First-principles data

Formula, Symmetry, Method, Remark, Result
TiSSe, P6̄m2, PBE+D3(BJ), doubtful, DOS within ~0.2 eV of EF 0.355 states/eV per atom
ε-HfH₂, I4/mmm, DFT (PBE), -, DOS within ~0.2 eV of EF 0.177 states/eV per atom; average vF 4.897 10⁵ m/s